{"formula": "Sc4Hf2TlIn", "sg": "P4/mmm", "case": "-0.75% biaxial strain in the (001) plane", "xc": "r²SCAN", "volume [Å³/atom]": 23}
{"formula": "Ti2MoN3", "sg": "Immm", "xc": "r²SCAN", "volume [Å³/atom]": 10}